{"formula": "Sc₃GaN₄", "sg": "Pm, #6", "xc": "PBE", "Sc–neighbour distance averaged over the 4 closest atoms [Å]": 2.147}
{"formula": "Al₄Ga₂InScO₁₂", "sg": "Pm, #6", "xc": "PBEsol", "Sc–neighbour distance averaged over the 4 closest atoms [Å]": 1.953, "In–neighbour distance averaged over the 4 closest atoms [Å]": 2.131}
{"formula": "Sc₂GaInO₆", "sg": "Cm, #8", "xc": "PBE", "Sc–neighbour distance averaged over the 4 closest atoms [Å]": 2.080}
{"formula": "AlSc₂InO₆", "sg": "Cm, #8", "xc": "PBE", "Sc–neighbour distance averaged over the 4 closest atoms [Å]": 2.037}